Computed values

Q: What does PET-OMat-S (machine-learned potential) give for VNiGe in No. 11?
A: The formation energy per atom is -0.29 eV per atom.

Q: What does LDA give for OsTe2 in Pnnm (remark: doubtful: it includes the strain energy of another functional's geometry)?
A: The formation energy per atom is -0.12 eV per atom.

Q: What does rVV10 give for a freestanding sheet of Pd5SnSe2 in No. 139 (layer number N = 1)?
A: The formation energy per atom is -0.27 eV per atom.

Task: estimate the r²SCAN result for RuNiSi in Pnma.
Answer: formation energy per atom -0.53 eV per atom